DFT results

With CCSD(T)//ωB97X-D3(BJ), we obtain for S⁻ formation from gaseous MoSCl2 by electron-induced ion-pair dissociation, leaving MoCl2⁺ (remark: not checked against measurements; some of this molecule's thresholds have a large triples correction) a thermochemical threshold energy at 0 K of 11.28 eV. With ωB97X-D3(BJ), we obtain for gaseous MoF5(NH2)⁻ (doublet, anion of: amidopentafluoromolybdenum) a zero-point energy of 0.992 eV.